* MnFe2N [No. 139]: r2SCAN meta-GGA calculated density 6.84 g cm⁻³, decomposition energy ΔE_d (compound minus competing phases) 52 meV/atom, cohesion energy 4.58 eV per atom, DOS at E_F 0.36 per eV per atom